DFT results

Crystal & Symmetry & Case & Functional & Remark & Total spin magnetic moment of the cell [μ_B] & Maximum spin magnetic moment on a single atom [μ_B] \\
\hline
InGa₇Te₂Se₆ & P1, triclinic & neutral Ga vacancy defect (Vac_Ga) (site 1 of 7), 32 atoms/cell & MS1 & doubtful: the moment doesn't fit the electron count, so bands are partly filled on this k-mesh & 0.557 & 0.048 \\
Hg₃Zn₁₂S₃As₂Se₁₀ & Cm, monoclinic & mid pair & r2SCAN & doubtful & 0.392 & 0.070 \\
m-ZrO₂ & - & Ru dopant on a Zr site (Ru_Zr), 25% Ru substitution & r2SCAN+rVV10 & - & 2 & 1.251 \\
NiIn2GeO6 & R3 & neutral Ge-on-Ni antisite, 40-atom cell & EV93 & - & 6 & 1.607 \\
Al₈PAs₃Sb₄ & R3m, rhombohedral & Sn dopant on a Sb site (Sn_Sb) (site 1 of 4), 25% Sn substitution & HSE06 & doubtful & 0.000 & 0.000 \\
B-Nb2O5 & C2/c & Lu substituting for Nb, 1 in 8 & r2SCAN & - & 2 & 0.725 \\
CsKSeF6 & P312 & neutral Se interstitial, 27-atom cell & AM05 & - & 2 & 1.748 \\
CuSnBiSe3 & P21/m & neutral Sn vacancy, 24-atom cell & r2SCAN+rVV10 & doubtful & 0.444 & 0.059 \\